Simulation summary

Within vdW-DF3-opt1, NaAgLiRhH$_{6}$ (F$\bar{4}$3m) is found to have a bulk modulus of 60 GPa.